Simulation summary

- Na2BaSbH in P4/mbm: r²SCAN+rVV10 net magnetization 0.00 μB/atom
- TiO2 in C2/m: DFT-PBEsol net magnetization 0.00 μB/atom